DFT results

## low-density amorphous InGaZnO₄ (5.53 g/cm³), O atom (bonded to 5 Zn at 2.00 to 2.31 Å), undefected host, quenched structure no. 4
r²SCAN with semicore states results
remark: such values missed their lab check; a learned potential made the glass
¹⁷O quadrupole coupling constant (C_Q): 2.77 MHz